First-principles data

crystal	space group	system	functional	computed lowest direct bandgap [eV]	experiment
Pb2SnSeTe2	#164	-	DFT-PBEsol	0.225	-
GaIn2As3	#119	-	HSE03	0.456	-
LaSO	#64	(110) surface plane, 13.4 Å slab	HSE06+D3(BJ)	2.769	-
AlGa4Sb5	#44	(100) surface plane, 8.8 Å slab	DFT-PBE	0.742	Al0.2Ga0.8Sb (alloy, F-43m): band gap 0.94 eV (300 K, cast ingot, p-type 8.6e17 to 2.8e18 cm-3, optical)
Mg5S4Te	#119	-	r2SCAN+rVV10	2.483	-
Ga2In3P2As3	#160	(11-20) surface plane, 4.1 Å slab	DFT-PBEsol	1.781	-
cuprite-type silver oxide	-	(111) surface plane, 5.6 Å slab	DFT-PBE	0.686	bulk Ag2O (Pn-3m): band gap 1.35 eV (approximate)
ZnHgSSe	#156	(11-20) surface plane, 6.1 Å slab	HSE06@PBE	2.550	-